First-principles data

C₂V₅ in C2/c by DFT-PBEsol -> magnetic moment 0.0 μB/atom
CaCuIr (101) surface in Imma by DFT-r2SCAN -> surface formation energy 1.2 J m⁻²